First-principles data

[r2SCAN+rVV10] a free-standing (101) film of 5 cation layers cut from tetragonal (P42/nmc) HfO2, indexed on a 3.6 × 3.6 × 5.2 Å cell, at +3% biaxial strain, bare, held to its symmetry (remark: not checked against measurements; keeps its phase only while its symmetry is held): longitudinal surface stress along the 7.34 Å edge of the surface cell (negative if compressive) = 6.25 N/m, diagonal component of the surface stress tensor perpendicular to the 7.34 Å lattice vector (tension taken as positive) = 4.34 N/m, abs. shear surface stress (along the 7.34 Å cell axis) = 0.00 N/m
[rev-vdW-DF2] *IrF6 + *AlCl2 → *IrF5 + *AlCl2F on the mixed Al/Ir-terminated IrAl(110) surface (remark: this method puts whole depositions too far uphill; the surface itself rearranges): ΔE of reaction with adsorbates at infinite separation = -2.84 eV
[r2SCAN+rVV10] bare Mo(110), C atom (in C10H14CuO4; bonded to 3 H and C, and to Mo of the surface) of the adsorbed product of the step Cu(acac)2 → Cu(acac)* + acac*, coverage 0.89 per nm² (remark: the product may have lower forms): distance from C to its nearest bonded H neighbour = 1.09 Å, longest C–H bond length = 1.16 Å, C–C bond length = 1.51 Å, C(adsorbate)-Mo(surface) bond distance = 2.57 Å, perpendicular height above the outermost heavy atom of the adsorbate-free substrate = 2.6 Å
[transition-state theory on rev-vdW-DF2//r2SCAN+rVV10] TiN(111), with a full layer of O in the places of the next N, and H on one O in three, acetylacetone (enol) adsorbed, 0.93 nm² cell (remark: not checked against measurements): activation energy of non-dissociative desorption at 250 °C (Arrhenius) = 0.86 eV, log10 of the molecular desorption rate constant in s⁻¹ at 150 °C = 7.8, log10 of the molecular desorption rate constant in s⁻¹ at 250 °C = 9.8, log10 of the molecular desorption rate constant in s⁻¹ at 350 °C = 11.1, log10 of the molecular desorption rate constant in s⁻¹ at 450 °C = 12.1
[r2SCAN + T-matrix and Boltzmann transport] wurtzite ZnO (space group P63mc), Nb-on-Zn substitution (Nb(Zn)), direction-averaged, q = +3, n_def = 1e20 cm⁻³, carrier-phonon scattering not included (remark: this method missed its lab check on dopants that give free carriers; the defect's scattering is probably a little low; the change in the bonds probably reaches beyond the atoms calculated): κ_ph at T = 200 K = 32.1 W/(m·K), κ_ph at T = 400 K = 18.4 W/(m·K), κ_ph at T = 600 K = 12.9 W/(m·K)
[PBEsol] 4-formula-unit SrTiO3 perovskite supercell with 3 Ba substituted for Sr, lowest arrangement found, (111) film at -2% biaxial strain, space group Pm, pseudocubic axes a ≤ b ≤ c, single domain at 0 K and fixed strain (remark: the same calculation in r2SCAN+rVV10 missed its lab check; functionals disagree over twofold along one direction; functionals disagree on how polar it is; for one orientation of the dopants; the cell is polar, so this may be a frozen ferroelectric's response; omits the quantum motion that keeps real SrTiO3 non-polar): smallest principal value of the zero-frequency dielectric tensor = 80.8, second-largest eigenvalue of the total (electronic + ionic) dielectric tensor = 110, ε_static (largest eigenvalue) = 114
[ωB97M-V//ωB97X-D3(BJ)] gaseous Mo(CO)3, name: tricarbonylmolybdenum: Mo 5s component of the MO hosting the attached electron after geometry relaxation of the anion = 49 %, C 2p component of the MO hosting the attached electron after geometry relaxation of the anion = 9 %, Mo 4d component of the MO hosting the attached electron after geometry relaxation of the anion = 9 %, C 2s component of the MO hosting the attached electron after geometry relaxation of the anion = 8 %, fraction of the relaxed anion's excess-electron orbital outside the occupied free-atom shells = 23 %, excess-electron orbital RMS radius (optimised anion) = 2.4 Å
[HSE06] monoclinic ZrO2 (space group P21/c), Cl on O's site, charge +2, spin 1/2, on the O site with 3 Zr at a mean 2.09 Å, about C1 symmetry, nucleus: O with 3 Zr at 2.15 to 2.33 Å and 1 Cl at 2.40 Å, with the most spin (remark: this charge is never the stable one): PAW-sphere p spin population of the atom = 0.610 electrons
[rev-vdW-DF2] single Pd-for-Ti substitution 1.8 Å under the terminating Si plane of C54 TiSi2(111), lattice parameters a < b < c (remark: the clean surface is partly reconstructed): signed vertical distance of Pd above the clean slab's top atoms = -2.11 Å, off-site displacement of Pd = 0.35 Å, d_min(Pd–Si) = 2.47 Å, Bader charge of the palladium atom = -0.64 e, max. host atom displacement = 0.29 Å
[CCSD(T)//ωB97X-D3(BJ)] gaseous acac, name: the neutral radical of the acetylacetonato ligand (remark: not checked against measurements): ionization energy without geometry relaxation = 9.90 eV, adiabatic ionisation energy to the rearranged cation = 8.37 eV, EA_vert = 2.48 eV, anion vertical detachment energy = 2.98 eV
[scalar-relativistic r2SCAN] an isolated pair of neutral Ti and Xe atoms, lowest electronic state found, relative to the separate atoms (remark: not checked against measurements; r2SCAN's free Ti atom has a configuration that isn't the lowest in CCSD(T)): E_int at R = 1 Å = 187.0 eV, E_int at R = 1.1 Å = 126.1 eV, E_int at R = 1.2 Å = 85.70 eV, E_int at R = 1.3 Å = 60.01 eV, E_int at R = 1.4 Å = 42.18 eV, E_int at R = 1.5 Å = 29.82 eV
[scalar-relativistic Hartree-Fock] isolated neutral P–I diatomic system, lowest state found, referenced to the free atoms (remark: not checked against measurements): E_int at R = 1.2 Å = 71.32 eV, E_int at R = 1.3 Å = 49.09 eV, E_int at R = 1.4 Å = 33.10 eV, E_int at R = 1.5 Å = 21.76 eV, E_int at R = 1.6 Å = 13.87 eV, E_int at R = 1.8 Å = 4.819 eV
[r2SCAN-D4//ωB97X-D3(BJ)] the product complex of the gas-phase abstraction RhCl3 + H → RhCl2 + HCl, doublet (remark: not checked against measurements; a ground state's spin is unsure): relative enthalpy at 298 K (vs. separated reactants) = -220.9 kJ mol⁻¹
[transition-state theory on optB88-vdW//r2SCAN+rVV10] Co(0001) (clean surface), reaction CoCp2 → C10H9Co* + H* (by C-H scission; CoCp2 = bis(cyclopentadienyl)cobalt) at a full inhibitor layer of acetylacetone (enol) (bound by Hacac → C5H7O2* + ½ H2; 2.7 per nm²), 1.47 nm² surface unit cell, gas-phase pressure of 10 Pa (remark: not checked against measurements; its electronic state is in doubt; the inhibitors move aside, over an unknown barrier; with estimated vibrations): lg(r_net / s⁻¹) per site, competing pathways excluded, T = 150 °C = -21.6, lg(r_net / s⁻¹) per site, competing pathways excluded, T = 250 °C = -17.7, lg(r_net / s⁻¹) per site, competing pathways excluded, T = 350 °C = -15.1
[LAK ΔSCF on r2SCAN geometries] a-In–Ga–Zn–O with cation ratio In:Ga:Zn = 2:1:2, Ga atom (neighbours O at 1.84, 1.91, 2.07 and 2.15 Å; H at 1.68 Å; nearest metal Zn at 2.94 Å; 1.68 Å from the defect) at an O vacancy holding one H (charge -1; as H on metal; the missing O was bonded to 1 In, 1 Ga and 1 Zn; nearest metals Ga at 1.9 Å, Zn at 1.9 Å, In at 2.2 Å, In at 3.5 Å and Ga at 3.5 Å) (remark: not checked against measurements; a learned potential made the glass; it may ionize in a larger cell; metals trap two of the electrons, and in HSE06 such forms are almost never as stable as charge +1; without the cell's charged background, about 0.2 eV higher per unit of positive charge): Ga 2p binding energy relative to the average for gallium in the defect-free film = 0.26 eV
[RPBE-D3//r2SCAN+rVV10] benzene adsorbed on hydroxylated anatase TiO2(001), with 4.7 terminal OH per nm², coverage 0.78 per nm², intact (remark: not checked against measurements; the real surface's reconstruction is left out): adsorbate binding energy E_b (more negative = stronger binding) = -0.60 eV
[rev-vdW-DF2] reaction Ru(tmm)(CO)3* + O* → Ru(tmm)(CO)2* + CO2* on Ru(10-11), tmm: trimethylenemethane (remark: this method missed its lab check; only an estimate, as no saddle converged): activation barrier with respect to the separately adsorbed reactants = 1.88 eV
[B3LYP-D4/C-PCM with 12 explicit outer waters] aqueous C4H16N3³⁺, singlet, protonated at amine N ×3; ligand, in any protonation state: diethylenetriamine: average number of solute–outer water hydrogen bonds with the solute as donor = 7.3, mean number of HOH···solute hydrogen bonds from the outer waters = 0.0
[HSE06 on r2SCAN+rVV10 geometries] Ca-doped monoclinic Hf0.5Zr0.5O2 (P21/c) with Ca on 3.12% of cation sites and charge-compensating vacancies on 1.56% of O sites, +3% biaxial strain relative to the polar phase's (001) plane, lowest-energy orientation for this phase, one Zr16Hf15CaO63 SQS cell (remark: not checked against measurements): top of the occupied states relative to that of the polar orthorhombic Pca2_1 film, anion-aligned = 0.00 eV, conduction band minimum relative to that of the polar Pca21 film (aligned at the anions) = 0.34 eV
[r2SCAN on HSE06 geometries] wurtzite GaN, interstitial N (N(i)), charge +1, spin 1, about Cs symmetry, nucleus: N with 4 Ga at 1.90 to 1.96 Å, 2.85 Å from the atom with the most spin, mean of 2 alike: spin-up minus spin-down electron count in the atom's Voronoi cell = 0.032 electrons
[ωB97M-V//ωB97X-D3(BJ)] gas-phase dissociation AlMe2(iPr)⁺ → AlMe2⁺ + iPr (remark: not checked against measurements): 0 K dissociation energy = 1.23 eV
[r2SCAN+rVV10] non-polar orthorhombic (Pbcn) Hf0.5Zr0.5O2 with Y on 6.25% of the cation sites and Ta on 6.25% of the cation sites, stress-free, one quasi-random Hf14Zr14Y2Ta2O64 cell: cell volume divided by the number of cation sites = 36.80 Å^3
[ωB97M-V//ωB97X-D3(BJ)] gas-phase dissociation Ti(vinyl)4⁺ (rearranged) → Ti(vinyl)3 + C2H3⁺ (remark: not checked against measurements): 0 K dissociation energy = 5.98 eV
[r2SCAN on r2SCAN+rVV10 geometries] H-free amorphous silicon oxycarbide with 9 at.% C (Si42C10O64 model), one He atom (remark: not checked against measurements; the glass is a bond-switching model): insertion energy at the most favorable site (from the gas phase, negative when bound, median across 5 cells) = 0.00 eV
[r2SCAN+rVV10//rev-vdW-DF2] Rh(acac)(cod) adsorbed on Rh(111) precovered with 5.1 H per nm², 1.57 nm² cell, acac: acetylacetonate, cod: 1,5-cyclooctadiene (remark: the same calculation in rev-vdW-DF2 missed its lab check on clean surfaces; the slab's lower magnetic state isn't used): adsorption energy ΔE_ads (exothermic negative) = -3.30 eV, ΔE_ads relative to the clean surface (positive = weaker adsorption) = 0.08 eV
[HSE06 + Boltzmann transport with a constant mean free path] Re7B3 (space group P63mc), r2SCAN-relaxed structure (remark: not checked against measurements): orbital contribution to the transverse MR ratio (3-axis avg., B·λ = 100 T·nm) = 1.9 %, orbital contribution to the transverse MR ratio (3-axis avg., B·λ = 1000 T·nm) = 47 %, longitudinal orbital MR ratio [ρ(B) − ρ(0)]/ρ(0) at Bℓ = 100 T nm, three-axis mean = 0.63 %, longitudinal orbital MR ratio [ρ(B) − ρ(0)]/ρ(0) at Bℓ = 1000 T nm, three-axis mean = 13 %
[rev-vdW-DF2] Si(nPr)(OMe)3 adsorbed on W(110), with half a layer of O in threefold hollows (2×1), intact molecule, surface coverage 0.59 nm^-2: shortest O(adsorbate)-W(surface) bond length = 2.41 Å
[optB88-vdW//rev-vdW-DF2] AlH3(N(CH3)3) adsorbed at the Al-terminated (110) face of Al3Ti (remark: the same calculation in rev-vdW-DF2 missed its lab check on binding energies): adsorption free energy in the harmonic approximation at 200 °C and 10 Pa = -0.04 eV, adsorption free energy in the harmonic approximation at 300 °C and 10 Pa = 0.23 eV, adsorption free energy in the harmonic approximation at 400 °C and 10 Pa = 0.51 eV
[r2SCAN-D4//ωB97X-D3(BJ)] the gas-phase dissociative electron attachment e⁻ + SF5Cl → SF4Cl⁻ + F (remark: not checked against measurements): E_th (thermochemical, 0 K) = -0.44 eV
[HSE06-D3(BJ)//r2SCAN+rVV10] NH2/NH-terminated β-Si3N4(0001) (6.0 NH2 nm⁻², 6.0 NH nm⁻²), reaction N-SiHCl2* + NH3 → N-SiHCl(NH2)* + HCl (co-reactant's ligand exchange; following N-H* + SiHCl3 → N-SiHCl2* + HCl; the grafted Si is bonded to one NH of the surface), slab model with a 1.50 nm² lateral cell (remark: not checked against measurements): ΔE_ads before reaction (negative if bound) = -0.43 eV, reaction energy after desorption of the gaseous product, relative to the separated reactants = 0.51 eV, E_rxn at the most stable site found (separated products vs. separated reactants) = 0.45 eV, energy change from separated reactants to products still adsorbed on the surface = 0.05 eV, E_des (product) = 0.46 eV
[r2SCAN+rVV10//rev-vdW-DF2] dissociation of adsorbed Ni(CH2CHCH2)(CH2CCH2) into adsorbed Ni(CH2CHCH2) and CH2CCH2 on the Si-terminated NiSi2(111) surface (remark: the same calculation in rev-vdW-DF2 missed its lab check): E_a from the adsorbed reactant = 0.70 eV
[r2SCAN] a-In–Ga–Zn–O with cation ratio In:Ga:Zn = 2:2:1, O atom (bonded to 1 In, 1 Ga and 1 Zn; 2.89 Å from the defect) at interstitial H (charge +1; as a hydroxyl; nearest metals Ga at 2.4 Å, In at 2.5 Å, Ga at 2.7 Å, Ga at 2.8 Å and In at 3.2 Å) (remark: such values missed their lab check; a learned potential made the glass; the sign means little, as η is near 1): C_Q (e²qQ/h) of ¹⁷O = 4.64 MHz, quadrupole asymmetry parameter η = 0.95